Ra2La4CuPtO10 in Cmmm
functional: r2SCAN+U
field gradient Vzz (Ra): -15.1 ×10²¹ V/m²
field gradient's asymmetry (Ra): 0.58
field gradient Vzz (Cu): -1.85 ×10²¹ V/m²
field gradient's asymmetry (Cu): 0.86
quadrupole coupling size (Cu): 9.83 MHz
highest NQR line (Cu): 5.48 MHz

C12H15NO2 in P21
functional: r2SCAN + spin-orbit coupling
valence spin splitting: 0.00 meV
conduction spin splitting: 0.00 meV